Simulation summary

r2SCAN ΔSCF on r2SCAN+rVV10 geometries run on β-phase Ga2O3 (010) facet with a hydroxyl layer of 5.8 terminally bound and 5.8 bridge-bonded OH per nm², surface O atom (bonded to 2 Ga, and to Zn of the adsorbate; 1.8 Å below the adsorbate-free surface's top heavy atom; one of 2 alike) beside the adsorbed product of the step O-H* + O-ZnEt* → (O)2Zn* + C2H6 (earlier: ZnEt2 binds at O-H and loses Et as C2H6), coverage 0.73 per nm² (remark: its lab check passed, but had no case like this; the product may have lower forms) finished: core-level O 1s binding energy (from the vacuum level of the adsorbate-free surface, calibrated to one measured line) = 535.35 eV, core-level O 1s binding-energy shift (relative to the substrate's own line) = -0.39 eV, initial-state part of the O 1s shift (relative to the substrate's own line) = -0.47 eV, final-state (screening) part of the O 1s shift (relative to the substrate's own line) = 0.08 eV